Calculated properties

* Sn4TeS3Se4 [P3m1], freestanding sheet, 1 layer: PBE+D3(BJ) hole eff. mass (directional harmonic avg.) 0.425 m_e
* Mg2SiGeO6 [R3]: r2SCAN+rVV10 hole eff. mass (directional harmonic avg.) 2.181 m_e
* AgAlSeTe [Cc]: GGA-PBE hole eff. mass (directional harmonic avg.) 0.269 m_e
* AlGa2YN4 [Cmm2]: GGA-PBE hole eff. mass (directional harmonic avg.) 1.443 m_e
* ZnBe5Hg3Cd3S12 [P31m]: LDA hole eff. mass (directional harmonic avg.) 0.331 m_e
* In2AlScO6 [R3]: GGA-PBE hole eff. mass (directional harmonic avg.) 1.541 m_e
* MgCdCr4Se8 [F-43m]: LDA hole eff. mass (directional harmonic avg.) 1.647 m_e, maximum local spin moment 3.296 Bohr magnetons
* ordered ZrS0.5Se1.5 [Cm]: LDA hole eff. mass (directional harmonic avg.) 0.338 m_e
* AlGa2InO6 [R3]: GGA-PBEsol (remark: doubtful) hole eff. mass (directional harmonic avg.) 1.601 m_e
* MgCd4HgSe6 [Cm]: GGA-PBEsol hole eff. mass (directional harmonic avg.) 0.178 m_e
* rhombohedral GeSe [R3m]: r2SCAN+rVV10 hole eff. mass (directional harmonic avg.) 0.138 m_e
* ZnCd4Se4S [Cm]: GGA-PBEsol hole eff. mass (directional harmonic avg.) 0.175 m_e, alloy formation enthalpy from the Cm parent compounds Cd4ZnS5 and Cd4ZnSe5 6.319 meV/atom